Formula	Symmetry	Case	Method	Remark	ΔEf [eV/atom]
LuWF6	Fm-3m	-	PBEsol	-	-2.76
Zr3S2Te2Se2	P1	ordered, space group P1, 40% unlike pairs	MACE-MPA-0 (machine-learned potential)	doubtful: it includes the strain energy of another functional's geometry	-1.25
CuHg2GaSe3S	Cc	-	r2SCAN	-	-0.41
VSn2S4Se2	C2/m	-	vdW-DF	doubtful: it includes the strain energy of another functional's geometry	-0.58
WZrTe4	Cmm2	-	rev-vdW-DF2	-	-0.35
Na4NiPtSe4	Cm	-	PBEsol	-	-0.75
Pt4Cu3Sn	I4/mmm	-	SG4	-	-0.30
Pd2AsTe3	P-3m1	-	LDA	doubtful: it includes the strain energy of another functional's geometry	-0.28
Mg3HgZn2S6	Cm	-	BLYP+D3(BJ)	doubtful: it includes the strain energy of another functional's geometry	-1.24
Hf2PtS6	P-3m1	-	PET-OMat-S+D3(BJ) (machine-learned potential)	-	-1.29
Ir2NiCuAl2	P4mm	-	PET-OMat-S (machine-learned potential)	-	-0.52
Gd3YCd12	P-6m2	-	HSE06	doubtful: it includes the strain energy of another functional's geometry	-0.29
Ti5Se4	I4/m	-	r2SCAN	-	-1.18
MnCo7	P-6m2	-	SCAN+rVV10	doubtful: it includes the strain energy of another functional's geometry	0.09
V3Mo4	I4/mmm	-	PET-MAD-S 1.6 (machine-learned potential)	-	-0.14
Cu2HgZrS2Te2	C2	-	r2SCAN	-	-0.55
ScHfIn4	F-43m	-	AM05	-	-0.07
LaClAt2	R3m	-	r²SCAN+D3(BJ)	-	-2.06
SnReSe4	P2/m	-	rev-vdW-DF2	-	-0.18
La2CI2	P-3m1	-	r²SCAN+D3(BJ)	-	-1.28
Na2ScSbSe4	P2/m	-	LDA	doubtful: it includes the strain energy of another functional's geometry	-1.12
cubic perovskite BaRuO3	Pm-3m	-	SevenNet-l3i5 (machine-learned potential)	-	-1.71
Fe2Ni12GaSn	I4/mmm	-	MS-B86bl	doubtful: it includes the strain energy of another functional's geometry	-0.18
Zr2Ni12Si7	P-3	-	PBEsol	-	-0.72